When CaC2 [I4/mmm] is calculated with AM05+SOC, the calculated electronic band gap is 1.08 eV.